[DFT-r2SCAN] GdRhAl4Si2 (P4/mmm) (remark: the magnetic order is undecided): largest atomic moment = 7.06 μB, magnetisation = 0.58 T, size of the spin polarisation at Fermi level = 9 %, lead of parallel spins over the best other order = 1 meV per magnetic atom
[VASP (PBEsol with hybrid band edges)] GaP containing 10^17 Be atoms/cm³, grown at 700 °C and anion richness 0.7 (0 = anion-poor, 1 = anion-rich): log10 of the holes per cm³ = 16.98, log10 of the compensating charge per cm³ = 14.66, log10 of the solubility per cm³ = 18.37, supersaturation = -0.519 eV
[DFT-r2SCAN] NiCuAl₂ (#225): calculated band gap = 0.00 eV
[DFT-r2SCAN] CmAl4 (Imma): volume = 19.0 Å³/atom